| crystal | space group | functional | remark | E_mix (ref. CsNa5Bi2 and CsLi5Bi2, both P3m1) [meV per atom] |
|---|---|---|---|---|
| Bi2CsLiNa4 | #156 | B1WC | doubtful: it includes the strain energy of another functional's geometry | 25.40 |
| Bi2CsLi3Na2 | #156 | HSE | - | 29.56 |